rev-vdW-DF2 predicts that the dissociation of adsorbed 1,3-cyclohexadiene into adsorbed cyclo[CH₂CHCHCHCHCH] and adsorbed H on Ir(100) (chd: 1,3-cyclohexadiene) has a C-H bond length in the transition state (breaking bond) of 1.39 Å, a TS imaginary mode frequency with a frozen slab (absolute value) of 609 cm-1, a net Bader charge of the adsorbate at the transition state of -0.05 e and a ZPE(TS) − ZPE(reactant state) of -0.11 eV.